Calculations on Bi2FeO5 (space group P21) with r²SCAN+U yield a largest atomic moment of 3.64 μB, a magnetisation of 0.00 T and a lead of parallel spins over the best other order of -79 meV per magnetic atom. With r²SCAN, we obtain for hexagonal Cr5Si3 a largest atomic moment of 2.80 μB, a magnetisation of 0.32 T, a size of the spin polarisation at Fermi level of 50 % and a lead of parallel spins over the best other order of -138 meV per magnetic atom. Calculations on CrAg (space group C2/m) with r²SCAN yield a largest atomic moment of 3.24 μB, a magnetisation of 0.00 T, a size of the spin polarisation at Fermi level of 0.00 % and a lead of parallel spins over the best other order of -618 meV per magnetic atom. Calculations on SrHf2CoP4 (space group P2/m) with r²SCAN yield a largest atomic moment of 0.77 μB, a magnetisation of 0.00 T, a size of the spin polarisation at Fermi level of 0.00 % and a lead of parallel spins over the best other order of -23 meV per magnetic atom.